optB88-vdW//r2SCAN+rVV10 predicts that the reaction Hf(NEtMe)4 → Hf(NEtMe)3* + NEtMe* (Hf(NEtMe)4 = tetrakis(ethylmethylamido)hafnium) on Mo (110), bare (1.12 nm² cell) (remark: r2SCAN+rVV10 missed its lab check on barriers; an unconfirmed saddle; crowded by its periodic images) has an activation barrier from the adsorbed state of 0.60 eV and an E_TS relative to the separated reactants of -2.62 eV.
optB88-vdW//r2SCAN+rVV10 gives the reaction RuCpEt(CO)2 → C9H9O2Ru* + H* (by C-H scission; RuCpEt(CO)2 = dicarbonyl(cyclopentadienyl)(ethyl)ruthenium) on bare Ru(0001) (1.01 nm² cell) (remark: r2SCAN+rVV10 missed its lab check on barriers; a lower path may exist) an activation barrier from the adsorbed state of 0.32 eV and an E_TS relative to the separated reactants of -2.23 eV.